Simulation summary

## Sr2Pt3AgAl4 (space group P-4m2)
r²SCAN results
G-modulus: 25.0 GPa
E: 69.1 GPa
transverse contraction ratio: 0.38
density: 8.03 g/cm³
bulk modulus under hydrostatic loading: 96.5 GPa
AU: 0.81

## NiIrCu2 (space group C2/m)
r²SCAN results
G-modulus: 83.6 GPa
E: 223 GPa
transverse contraction ratio: 0.34
density: 13.1 g/cm³
bulk modulus under hydrostatic loading: 226 GPa
AU: 1.4

## HfCoIn (space group Cmcm)
r²SCAN results
G-modulus: 50.8 GPa
E: 130 GPa
transverse contraction ratio: 0.28
density: 10.7 g/cm³
bulk modulus under hydrostatic loading: 99.4 GPa
AU: 0.24

## VCoRhGe (space group I-4m2)
r²SCAN results
G-modulus: 72.0 GPa
E: 194 GPa
transverse contraction ratio: 0.35
density: 9.36 g/cm³
bulk modulus under hydrostatic loading: 214 GPa
AU: 0.67

## NbVAs (space group Pnma)
r²SCAN results
G-modulus: 91.3 GPa
E: 238 GPa
transverse contraction ratio: 0.30
density: 7.98 g/cm³
bulk modulus under hydrostatic loading: 201 GPa
AU: 0.62

## Zn3SnS2F6 (space group P-3m1)
r²SCAN results
G-modulus: 24.9 GPa
E: 63.0 GPa
transverse contraction ratio: 0.27
density: 4.52 g/cm³
bulk modulus under hydrostatic loading: 43.4 GPa
AU: 0.30

## CaMg9Ag3 (space group C2/m)
r²SCAN results
G-modulus: 22.3 GPa
E: 57.9 GPa
transverse contraction ratio: 0.30
density: 3.43 g/cm³
bulk modulus under hydrostatic loading: 47.7 GPa
AU: 0.72

## Ti4C2ON (space group R-3m)
r²SCAN results
G-modulus: 170 GPa
E: 419 GPa
transverse contraction ratio: 0.23
density: 5.15 g/cm³
bulk modulus under hydrostatic loading: 257 GPa
AU: 0.02

## CoPtN (space group R-3m)
r²SCAN results
G-modulus: 123 GPa
E: 320 GPa
transverse contraction ratio: 0.30
density: 13.8 g/cm³
bulk modulus under hydrostatic loading: 270 GPa
AU: 0.59

## KCN4HO5 (space group Cc)
r²SCAN results
G-modulus: 8.6 GPa
E: 22.2 GPa
transverse contraction ratio: 0.30
density: 2.14 g/cm³
bulk modulus under hydrostatic loading: 16.0 GPa
AU: 5.4

## Sc4RuIr2Sn (space group R-3m)
r²SCAN results
G-modulus: 56.8 GPa
E: 150 GPa
transverse contraction ratio: 0.32
density: 9.16 g/cm³
bulk modulus under hydrostatic loading: 139 GPa
AU: 0.53

## Mg2CdZn2S5 (space group I-4m2)
r²SCAN results
G-modulus: 24.3 GPa
E: 64.9 GPa
transverse contraction ratio: 0.34
density: 3.43 g/cm³
bulk modulus under hydrostatic loading: 66.6 GPa
AU: 0.96

## Ca3AsP (space group P21/c)
r2SCAN+rVV10 results
G-modulus: 26.5 GPa
E: 66.6 GPa
transverse contraction ratio: 0.25
density: 2.85 g/cm³
bulk modulus under hydrostatic loading: 43.8 GPa
AU: 0.28

## Ca2CuN (space group Cmcm)
r²SCAN results
G-modulus: 32.2 GPa
E: 80.9 GPa
transverse contraction ratio: 0.26
density: 3.43 g/cm³
bulk modulus under hydrostatic loading: 54.1 GPa
AU: 0.24

## TbCu2Ge2 (space group I4/mmm)
r²SCAN results
G-modulus: 61.7 GPa
E: 156 GPa
transverse contraction ratio: 0.27
density: 8.59 g/cm³
bulk modulus under hydrostatic loading: 112 GPa
AU: 0.09

## Y3CuO6 (space group P-1)
r²SCAN results
G-modulus: 68.3 GPa
E: 178 GPa
transverse contraction ratio: 0.30
density: 5.50 g/cm³
bulk modulus under hydrostatic loading: 147 GPa
AU: 0.91